Simulation summary

Within r²SCAN+U, Na4Ni3O10Sb2 (C2/m) is found to have a formation energy of -1.70 eV per atom.
Within r²SCAN+U, Cl5Fe2NaO (P1) is found to have a formation energy of -1.35 eV per atom.
AlGe2O6Ta (R3) was studied in r²SCAN, where its formation energy equals -2.33 eV per atom.
Within GGA-PBE, Ba(OH)2·H2O (Pmc2_1) is found to have a formation energy of -1.52 eV per atom. In experiments on Ba(OH)2(H2O) (phase not stated), the formation enthalpy is -299 kcal/mol (298 K).
SbTe (P-3m1) was studied in r²SCAN, where its formation energy equals -0.10 eV per atom.
kyawthuite (bismuth antimonate) (C2/c) was studied in r²SCAN, where its formation energy equals -1.52 eV per atom.
gallium tantalate (GaTaO4) (Pca2_1) was studied in HSEsol, where its formation energy equals -2.53 eV per atom.
Os7IrB2 (P3m1) was studied in GGA-PBE, where its formation energy equals -0.05 eV per atom.